Calculations on a Cu6Au5Pt(001) slab (Immm, No. 71) (film thickness 17.7 Å) with DFT-HSE06 (remark: doubtful: it includes the strain energy of another functional's geometry) yield a surface energy of 1.22 J/m2. With SevenNet-l3i5 (machine-learned potential), we obtain for the (101) surface of Ti2TaCo3 (P4/mmm) (5.5 Å film) a surface energy of 1.85 J/m2. With PET-OMat-S (machine-learned potential), we obtain for a GaPtV(100) slab (I4mm, No. 107) (film thickness 9.7 Å) a surface energy of 1.91 J/m2. Calculations on the (100) surface of RhPd2Cu5 (I4/mmm) (5.7 Å film) with DFT-HSE06 (remark: doubtful: it includes the strain energy of another functional's geometry) yield a surface energy of 1.53 J/m2.